{"formula": "InCoSc2", "sg": "P4/mmm, No. 123", "xc": "DFT (LDA)", "remark": "doubtful", "lowest optical phonon at the zone centre (negative if imaginary) [cm⁻¹]": 98.00}
{"formula": "Ni3Au2AgSb2", "sg": "Amm2", "xc": "PET-OMat-S (machine-learned potential)", "lowest optical phonon at the zone centre (negative if imaginary) [cm⁻¹]": 24.13}
{"formula": "BaSnV2O8", "sg": "P-3m1", "xc": "CHGNet 0.3.0 (machine-learned potential)", "lowest optical phonon at the zone centre (negative if imaginary) [cm⁻¹]": -50.85}
{"formula": "RbCoS2", "sg": "R-3m", "xc": "PET-OMat-S (machine-learned potential)", "lowest optical phonon at the zone centre (negative if imaginary) [cm⁻¹]": 75.41}
{"formula": "ZnUSr2O6", "sg": "Fm-3m, No. 225", "xc": "DFT (PBEsol)", "lowest optical phonon at the zone centre (negative if imaginary) [cm⁻¹]": -177.2}
{"formula": "C12H12CrO6", "sg": "R3, No. 146", "case": "pressure: 1 GPa", "xc": "r2SCAN+D3(BJ)", "lowest optical phonon at the zone centre (negative if imaginary) [cm⁻¹]": 81.26}
{"formula": "Ni6AgCo", "sg": "P2/m, No. 10", "xc": "SevenNet-l3i5 (machine-learned potential)", "lowest optical phonon at the zone centre (negative if imaginary) [cm⁻¹]": 65.28}
{"formula": "Ti2NbCo6Ni3", "sg": "R3m", "xc": "DFT (PBEsol)", "lowest optical phonon at the zone centre (negative if imaginary) [cm⁻¹]": 141.6}
{"formula": "BiIn2AgSe2", "sg": "I-4m2, No. 119", "xc": "PET-MAD-S 1.6 (machine-learned potential)", "lowest optical phonon at the zone centre (negative if imaginary) [cm⁻¹]": 26.84}
{"formula": "Ni4Ir3Hf2", "sg": "C2/m, No. 12", "xc": "PET-OMat-S (machine-learned potential)", "lowest optical phonon at the zone centre (negative if imaginary) [cm⁻¹]": -74.30}
{"formula": "FeHfCa2O6", "sg": "Fm-3m, No. 225", "xc": "CHGNet 0.3.0 (machine-learned potential)", "lowest optical phonon at the zone centre (negative if imaginary) [cm⁻¹]": -230.6}
{"formula": "Tc2Ba6N6O", "sg": "R-3, No. 148", "xc": "PET-OMat-S (machine-learned potential)", "lowest optical phonon at the zone centre (negative if imaginary) [cm⁻¹]": 44.65}
{"formula": "Sn2Al3MnY3", "sg": "P-62m, No. 189", "xc": "MACE-MPA-0 (machine-learned potential)", "lowest optical phonon at the zone centre (negative if imaginary) [cm⁻¹]": 93.04}
{"formula": "Pb4SbBr5", "sg": "C2/m", "xc": "DFT (PBEsol)", "lowest optical phonon at the zone centre (negative if imaginary) [cm⁻¹]": 14.65}
{"formula": "CuMgCl3", "sg": "R-3, No. 148", "xc": "PET-OMAD-S (machine-learned potential)", "lowest optical phonon at the zone centre (negative if imaginary) [cm⁻¹]": 58.53}
{"formula": "VMnCo6", "sg": "P-6m2", "xc": "PET-OMat-S (machine-learned potential)", "lowest optical phonon at the zone centre (negative if imaginary) [cm⁻¹]": 145.2}
{"formula": "Ta4Li3NaO12", "sg": "Im-3, No. 204", "xc": "SevenNet-l3i5 (machine-learned potential)", "lowest optical phonon at the zone centre (negative if imaginary) [cm⁻¹]": 51.07}
{"formula": "C18H10Cl2O2S2", "sg": "P-1, No. 2", "case": "uniaxial [100] strain of -3.6%", "xc": "r2SCAN+D3(BJ)", "lowest optical phonon at the zone centre (negative if imaginary) [cm⁻¹]": 55.96}
{"formula": "AgCu3", "sg": "Pmm2, No. 25", "xc": "DFT (PBEsol)", "lowest optical phonon at the zone centre (negative if imaginary) [cm⁻¹]": 94.57}
{"formula": "InPdMg5", "sg": "P4/mmm, No. 123", "xc": "MACE-MPA-0 (machine-learned potential)", "lowest optical phonon at the zone centre (negative if imaginary) [cm⁻¹]": 83.08}
{"formula": "AgRuP", "sg": "F-43m, No. 216", "xc": "PET-OMat-S (machine-learned potential)", "lowest optical phonon at the zone centre (negative if imaginary) [cm⁻¹]": 184.6}
{"formula": "ULa2O6", "sg": "P-3m1", "xc": "LDA+U", "lowest optical phonon at the zone centre (negative if imaginary) [cm⁻¹]": 81.95, "mean electronic relative permittivity": 5.843, "long-wavelength refractive index (mean over directions)": 2.417, "birefringence (extraordinary less ordinary index)": -0.164}
{"formula": "GaB2As2Sb", "sg": "Imm2, No. 44", "xc": "PET-OMat-S (machine-learned potential)", "lowest optical phonon at the zone centre (negative if imaginary) [cm⁻¹]": 77.74}
{"formula": "FeTi3", "sg": "P6_3/mmc, No. 194", "xc": "DFT (PBEsol)", "lowest optical phonon at the zone centre (negative if imaginary) [cm⁻¹]": -163.4}